First-principles data

formula & case & theory & remark & result \\
\hline
CH$_3$C(O)O adsorbed on the Mo (110) facet & - & rev-vdW-DF2 & this method missed its lab check & ΔE$_f$ (vs. CH$_4$(g), H$_2$O(g), H$_2$(g)) 0.14 eV \\
H interstitial near the amorphous HfO$_2$/amorphous In$_3$GaZn$_2$O$_8$ interface & z = 3.0 Å into a-In$_3$GaZn$_2$O$_8$ (z = 0 at interface 1), nearest bonded atoms 1 O at q = +1, 1 Hf and 1 Zn at q = -1, ε$_F$ = ε$_{VBM}$ of a-In$_3$GaZn$_2$O$_8$, μ set by molecular H$_2$ & HISS & one site in one model; its depth differs with its charge; not checked against measurements & formation energy (q = -1) 4.02 eV \\
Rh(CH2CHCH)(CO)2 adsorbed on Rh(111) precovered with 9.9 O per nm² & 1.01 nm² cell & optB88-vdW//rev-vdW-DF2 & the same calculation in rev-vdW-DF2 missed its lab check on clean surfaces; the layer rearranges into a higher form than its reference, and a lower one may exist; the search may have missed a lower arrangement of the layer & energy of formation from Rh(s), CH$_4$(g), H$_2$O(g) and H$_2$(g) 7.00 eV \\
CHCHCHCHCH adsorbed on the W (110) facet & - & RPBE//rev-vdW-DF2 & the same calculation in rev-vdW-DF2 missed its lab check & energy of formation from CH$_4$(g) and H$_2$(g) 4.72 eV \\
Cl on O's site in amorphous In-Zn oxide (In:Zn = 1:3) & at an O site originally bonded to Zn at 1.98 Å, Zn at 2.03 Å, Zn at 2.04 Å, In at 2.06 Å, Fermi level at the conduction band minimum, against ½Cl2 and ½O2 & HISS & a learned potential made the glass; not checked against measurements; one site in one model & defect formation energy, q = +1 1.98 eV \\
interstitial O in amorphous InGaZnO4 (cooled at 3 K/ps) & at a site where it rests at charge 0 as a peroxide ion, with O bonded to Ga at 1.98 Å, In at 2.39 Å, In at 2.48 Å, and O bonded to Zn at 2.09 Å, Zn at 2.12 Å, Ga at 2.13 Å, Fermi level at the conduction band minimum, against ½O2 & HSE06 & a learned potential made the glass; not checked against measurements, and a related check on crystals missed; one site in one model & defect formation energy, q = 0 0.88 eV \\
Ni(CH$_3$C(O)CHC(CH$_2$)O)* on Ni(111) & - & rev-vdW-DF2 & this method missed its lab check & energy of formation from Ni(s), CH$_4$(g), H$_2$O(g) and H$_2$(g) 5.32 eV \\
SiICH$_2$CHCH$_2$ on the Si-terminated (111) surface of NiSi$_2$ & - & RPBE//rev-vdW-DF2 & the same calculation in rev-vdW-DF2 missed its lab check & formation energy referenced to gas-phase CH$_4$, SiH$_4$, HI and H$_2$ 2.31 eV \\
adsorbed MoBr$_2$ on silicon-terminated MoSi$_2$(10$\bar{1}$1) (hexagonal polymorph) & - & r2SCAN+rVV10//rev-vdW-DF2 & the same calculation in rev-vdW-DF2 missed its lab check; some starts fell apart, so it may be short-lived & formation energy with Mo(s), HBr(g) and H$_2$(g) as reference states -2.55 eV \\
substitutional nitrogen impurity (N_O) in amorphous In-Ga-Zn-O of composition In:Ga:Zn = 3:2:1 & O site with d(O–Zn) = 2.01 Å and d(O–In) = 2.04, 2.10 Å in the defect-free cell, ε$_F$ at CBM, μ = ½E(N$_2$) and ½E(O$_2$) & HSE06 & a learned potential made the glass; not checked against measurements, and a related check on crystals missed; a single hole may be bound too weakly; one site in one model & defect formation energy, q = 0 4.57 eV \\
F on O's site in amorphous In-Ga-Zn oxide (In:Ga:Zn = 2:1:3) & at an O site originally bonded to Ga at 1.86 Å, Zn at 1.99 Å, Zn at 2.07 Å, In at 2.24 Å, Fermi level at the conduction band minimum, against ½F2 and ½O2 & HSE06 & a learned potential made the glass; not checked against measurements; one site in one model & defect formation energy, q = +1 -0.19 eV; defect formation energy, q = -1 1.03 eV \\
Ni(CO)2 adsorbed on Ni-terminated δ-Ni2Si(100) (axes b < a < c) & - & rev-vdW-DF2 & this method missed its lab check & energy of formation from Ni(s), CH$_4$(g), H$_2$O(g) and H$_2$(g) 2.19 eV \\
an O vacancy near the interface of amorphous SiO2 on monolayer MoS2 & 1.8 Å into the amorphous SiO2 from interface 1, at a site bonded to 2 Si, Fermi level at the VBM of monolayer MoS2, against O2 molecules & HSE06+D3(BJ) & one site in one model; not converged with the cell's size; not checked against measurements & formation energy (q = +1) 6.12 eV \\
OH* on Hf/N-terminated HfN(100) & - & RPBE//rev-vdW-DF2 & the same calculation in rev-vdW-DF2 missed its lab check; the program warned about an electronic state & energy of formation from H$_2$O(g) and H$_2$(g) -1.50 eV \\
molecule of O$_2$ occupying an interstice in an amorphous oxide of In and Zn in the atomic ratio 1:5 & E$_F$ at the conduction band minimum, O$_2$ gas reservoir, average for sites adjoining voids & DD-PBE0 & a learned potential made the glass; not checked against measurements, and a related check on crystals missed; without dispersion & defect formation energy, q = -1 0.27 eV; defect formation energy, q = -2 -0.40 eV \\
substitutional fluorine impurity (F_O) in amorphous In-Ga-Zn-O of composition In:Ga:Zn = 10:1:1 & oxygen position formerly bound to gallium (1.86 Å) and indium (2.18, 2.24, 2.28 Å), electron chemical potential at the CBM, atomic references ½F$_2$ and ½O$_2$ & DD-PBE0 & a learned potential made the glass; not checked against measurements; one site in one model; includes a lasting rearrangement of the glass & defect formation energy, q = +1 -0.86 eV \\
CH$_2$C(O)CHC(O)O adsorbed on the Cu (111) facet & - & r2SCAN+rVV10//rev-vdW-DF2 & the same calculation in rev-vdW-DF2 missed its lab check & ΔE$_f$ (vs. CH$_4$(g), H$_2$O(g), H$_2$(g)) 6.06 eV \\
SiCl$_2$N(C(CH$_3$)(NCH(CH$_3$)$_2$))(CH(CH$_3$)$_2$)* on Co/Si-terminated CoSi$_2$(110) & - & RPBE//rev-vdW-DF2 & the same calculation in rev-vdW-DF2 missed its lab check & E$_f$ vs. CH$_4$(g), NH$_3$(g), SiH$_4$(g), HCl(g) and H$_2$(g) 7.55 eV \\
one added water molecule (whole or as two hydroxyls) in amorphous In-Ga oxide (In:Ga = 2:1) & at a site beside a void where it rests at charge 0 as two hydroxyls, with O bonded to Ga at 2.00 Å, In at 2.18 Å, In at 2.24 Å, and O bonded to In at 2.27 Å, In at 2.27 Å, In at 2.39 Å, Fermi level at the conduction band minimum, against water vapour & DD-PBE0 & a learned potential made the glass; not checked against measurements, and a related check on crystals missed; without dispersion; one site in one model & defect formation energy, q = 0 -0.85 eV \\
F on O's site in amorphous In-Zn oxide (In:Zn = 1:2) & at an O site originally bonded to Zn at 1.96 Å, Zn at 2.03 Å, In at 2.06 Å, In at 2.46 Å, Fermi level at the conduction band minimum, against ½F2 and ½O2 & r2SCAN & a learned potential made the glass; not checked against measurements; one site in one model; in a larger cell the conduction band may take its electrons & defect formation energy, q = -1 0.26 eV \\
COOH/TiSi$_2$(021) adsorption system (C49 phase, Si outermost layer, axes ordered a < c < b) & - & r2SCAN+rVV10//rev-vdW-DF2 & the same calculation in rev-vdW-DF2 missed its lab check & ΔE$_f$ (vs. H$_2$O(g), CH$_4$(g), H$_2$(g)) 1.23 eV \\
O interstitial in 1:2:1 (In:Ga:Zn) amorphous In-Ga-Zn oxide & at a site where it rests at charge 0 as a peroxide ion, with O bonded to Zn at 2.04 Å, Zn at 2.04 Å, Zn at 2.05 Å, and O bonded to Ga at 2.01 Å, In at 2.20 Å, Fermi level at the conduction band minimum, against ½O2 & HSE06 & a learned potential made the glass; not checked against measurements, and a related check on crystals missed; one site in one model & defect formation energy, q = 0 0.79 eV \\
V_O defect in the interface region of Al$_2$O$_3$ on Si(001) & 1.4 Å into the amorphous Al2O3 from interface 1, the upper (001) face of Si against Al2O3, at a site bonded to 2 Al + 1 Si, Fermi level at the VBM of Si, against O2 molecules & HISS & one site in one model; a lower structure may be missing; not checked against measurements & formation energy (q = +2) 4.80 eV \\
molecule of N$_2$ occupying an interstice in an amorphous oxide of Ga and Zn in the atomic ratio 1:5 & void-adjacent site, q = 0 geometry: N$_2$ molecule, no metal bond on one N, d(N–Zn) = 2.37 Å for the other, E$_F$ = E$_{CBM}$, referenced to gas-phase N$_2$ & r2SCAN & a learned potential made the glass; not checked against measurements; without dispersion; one site in one model & defect formation energy, q = 0 1.27 eV \\